Computed values

Compound; Case; Functional; Remark; Permeation energy barrier ΔE_perm (top of the easiest pathway through the glass, with the free gas as zero), median value for 5 cells [eV]; Median diffusion activation energy E_D (5 cells, maximum along the most favourable pathway through the glass, measured from the most stable site) [eV]
low-density non-crystalline SiO2; one NH3 molecule; rev-vdW-DF2 on r2SCAN+rVV10 geometries; "not checked against measurements; the glass is a bond-switching model; in some cells the top is approximate, as no saddle converged, or what the saddle joins is unconfirmed, or a lower path may be missing, or one of the path's saddles is unconfirmed, so the barrier may be too low"; -0.09; 0.64